Simulation summary

a near-interface Ge dangling bond with three O back-bonds at GeO2/Ge(001) (3.7 Å into the amorphous GeO2 from interface 2, total charge 0, reaction: Ge• + HF → Ge-F + H) was studied in LC-ωPBE (remark: one path at one site in one model; the path isn't fully converged; not checked against measurements), where its saddle-point energy relative to the neutral dangling bond and HF at infinite separation equals 1.47 eV.